DFT results

A neutral scandium antisite on the germanium site (Sc_Ge) in tetragonal ScZn2Ge (No. 123) (32-atom cell, from the pure elements) was studied in PBEsol, where its formation energy equals 1.74 eV.

Within PBEsol, a neutral tungsten antisite on the copper site (W_Cu) in tetragonal W2CoPt4Cu (No. 123) (32-atom cell, from the pure elements) is found to have a formation energy of -1.73 eV.